Task: estimate the r2SCAN+D3(BJ) result for C6H13ClN2 (Cmc2_1) (under an applied pressure of 2 GPa).
Answer: calculated band gap 5.24 eV

Task: estimate the r2SCAN result for Mg2HfBiO6 (R3) ((0001) biaxial strain, ε = -2.4%).
Answer: volume 11.6 Å³ per atom

Q: What does PBEsol give for Tl2LiCrH6 (P-3m1)?
A: The net magnetic moment is 0.30 μB per atom.

Task: estimate the LDA result for Sc2SbTe (Pmmn).
Answer: calculated band gap 0.00 eV